DFT results

With DFT-PBEsol, we obtain for Pb2BeS2Se [P3m1] a formation energy per atom of -0.41 eV atom⁻¹.